According to PBEsol, hexagonal tantalum niobium molybdenum phosphide (Ta2Nb2MoP5) [P-6m2] (P-6m2 order with 20% unlike pairs) has a formation energy of -1.00 eV/atom.
According to r²SCAN, hexagonal plutonium silicide (PuSi2) [P6/mmm] (remark: not the ground state; doubtful: the cell isn't fully relaxed) has a formation energy of -0.57 eV/atom.